Ag3BiCd2O6 (C2/m), missing bismuth atom (V_Bi) / r2SCAN with HSE06 band edges / number of unpaired electrons (q = +1) 0.00 / number of unpaired electrons (q = 0) 1
SrIn2Se4 (Fddd), Mn on In's site, site 32h at 0.09 0.0 0.95 / r2SCAN+rVV10 with HSE06 band edges / number of unpaired electrons (q = +1) 3 / number of unpaired electrons (q = 0) 4 / number of unpaired electrons (q = -1) 5
C20H10F2N2O2 (P-1), H vacancy, site 2i at 0.11 0.28 0.38 / r2SCAN+rVV10 with HSE06 band edges (remark: further charges may be stable) / number of unpaired electrons (q = 0) 1 / number of unpaired electrons (q = -1) 0.00
chalcopyrite copper aluminum diselenide (I-42d), missing selenium atom (V_Se) / r2SCAN with HSE06 band edges / number of unpaired electrons (q = +2) 0.00 / number of unpaired electrons (q = 0) 0.00 / number of unpaired electrons (q = -1) 1 / number of unpaired electrons (q = -2) 0.00
ordered ZnTe0.2Se0.8 (I-4m2), missing zinc atom (V_Zn), 4e site (0, 0, 0.19) / r2SCAN with HSE06 band edges (remark: further charges may be stable) / number of unpaired electrons (q = -1) 1 / number of unpaired electrons (q = -2) 0.00
La4Bi2O9 (P1), nitrogen-on-oxygen substitution (N_O), Wyckoff position 1a (0.82, 0.83, 0.17) / r2SCAN with HSE06 band edges / number of unpaired electrons (q = +3) 0.00 / number of unpaired electrons (q = +2) 1 / number of unpaired electrons (q = +1) 0.00 / number of unpaired electrons (q = -1) 0.00
NaBa4Sb3O12 (Im-3m), silicon-on-antimony substitution (Si_Sb) / r2SCAN with HSE06 band edges (remark: further charges may be stable) / number of unpaired electrons (q = +1) 0.00 / number of unpaired electrons (q = 0) 1 / number of unpaired electrons (q = -1) 0.00
CuNb3O8 (P21/c), missing niobium atom (V_Nb), 4e site (0.25, 0.75, 0.42) / r2SCAN with HSE06 band edges (remark: further charges may be stable) / number of unpaired electrons (q = -3) 0.00 / number of unpaired electrons (q = -4) 1 / number of unpaired electrons (q = -5) 0.00
C17H10AgF5N4O2 (P-1), sulfur-on-fluorine substitution (S_F), site multiplicity 2, Wyckoff letter i, coordinates 0.39, 0.67, 0.2 / r2SCAN+rVV10 with HSE06 band edges / number of unpaired electrons (q = +1) 0.00 / number of unpaired electrons (q = 0) 1 / number of unpaired electrons (q = -1) 0.00
Li2HfO3 (C2/c), Li on Hf's site / r2SCAN with HSE06 band edges / number of unpaired electrons (q = -2) 1 / number of unpaired electrons (q = -3) 0.00
chalcopyrite copper gallium telluride (I-42d), gallium-on-tellurium antisite (Ga_Te) / r2SCAN+rVV10 with HSE06 band edges / number of unpaired electrons (q = -1) 0.00 / number of unpaired electrons (q = -2) 1
AgZn2InTe4 (I-42m), indium-on-zinc antisite (In_Zn) / r2SCAN+rVV10 with HSE06 band edges (remark: further charges may be stable) / number of unpaired electrons (q = +1) 0.00 / number of unpaired electrons (q = 0) 1
Ba2CaF6 (Immm), fluorine self-interstitial (F_i) / r2SCAN with HSE06 band edges / number of unpaired electrons (q = +1) 0.00 / number of unpaired electrons (q = 0) 1 / number of unpaired electrons (q = -1) 0.00
Ag2GaAlO4 (P-3m1), Mg on Al's site / r2SCAN with HSE06 band edges (remark: further charges may be stable) / number of unpaired electrons (q = 0) 1 / number of unpaired electrons (q = -1) 0.00
TeSe5 (C2), bromine-on-selenium substitution (Br_Se), Wyck. 4c, x/a = 0.11, y/b = 0.61, z/c = 0.34 / r2SCAN+rVV10 with HSE06 band edges / number of unpaired electrons (q = +1) 0.00 / number of unpaired electrons (q = 0) 1 / number of unpaired electrons (q = -1) 0.00
RbZn4(BO3)3 (P2/c), Zn vacancy, site 4g at 0.49 0.15 0.12 / r2SCAN with HSE06 band edges (remark: further charges may be stable) / number of unpaired electrons (q = -1) 1 / number of unpaired electrons (q = -2) 0.00